Calculated properties

We ran r2SCAN on Li3Pb2NpS6 (No. 12) and found that its formation energy per atom is -1.22 eV per atom.

When Nd3NiGaS7 (No. 173) is calculated with r2SCAN, the formation energy per atom is -1.77 eV per atom.

When ScNiRuAl (No. 216) is calculated with r2SCAN, the formation energy per atom is -0.67 eV per atom.

We ran r2SCAN+rVV10 on C6H6N2O4S (No. 4) and found that its formation energy per atom is -0.26 eV per atom.

When LuInBr6 (C2) is calculated with r2SCAN+rVV10, the formation energy per atom is -1.52 eV per atom.

When MgRhSn2 (No. 63) is calculated with r2SCAN, the formation energy per atom is -0.40 eV per atom.

We ran r2SCAN on Mg2Rh5AlSi2 (No. 127) and found that its formation energy per atom is -0.83 eV per atom.

When TlSbCl4 (No. 14) is calculated with r2SCAN+rVV10, the formation energy per atom is -1.15 eV per atom.

When Mg3Zr5 (No. 25) is calculated with r2SCAN, the formation energy per atom is 0.04 eV per atom.

When Pd4Au3Ga2 (No. 12) is calculated with r2SCAN, the formation energy per atom is -0.35 eV per atom.

We ran r2SCAN+rVV10 on Y8CAs3Te4 (No. 166) and found that its formation energy per atom is -1.60 eV per atom.

When LaYNi3 (No. 63) is calculated with r2SCAN, the formation energy per atom is -0.30 eV per atom.

When AgZn2Al (Pmmm) is calculated with r2SCAN, the formation energy per atom is 0.00 eV per atom.

We ran r2SCAN+rVV10 on KCeAgTe3 (No. 11) and found that its formation energy per atom is -1.10 eV per atom.

We ran r2SCAN on CeAmS3 (No. 62) and found that its formation energy per atom is -2.21 eV per atom.

We ran r2SCAN+U on Cs3Pu2Cl9 (No. 167) and found that its formation energy per atom is -2.41 eV per atom.

We ran r2SCAN+rVV10 on C8H2CdCl2O4 (No. 14) and found that its formation energy per atom is -0.54 eV per atom.

We ran r2SCAN on SrNpN3 (C2/m) and found that its formation energy per atom is -1.16 eV per atom.

When C9H5O5Re (No. 2) is calculated with r2SCAN+rVV10, the formation energy per atom is -0.47 eV per atom.

We ran r2SCAN on RbGeSbO5 (No. 33) and found that its formation energy per atom is -1.83 eV per atom.

When Ca8In2Ge (No. 12) is calculated with r2SCAN, the formation energy per atom is -0.44 eV per atom.

When EuYPb6 (P4/mmm) is calculated with r2SCAN, the formation energy per atom is -0.43 eV per atom.

We ran r2SCAN on Pr3BiO7 (No. 63) and found that its formation energy per atom is -2.83 eV per atom.

We ran r2SCAN+rVV10 on TlErSnCl6 (P312) and found that its formation energy per atom is -1.85 eV per atom.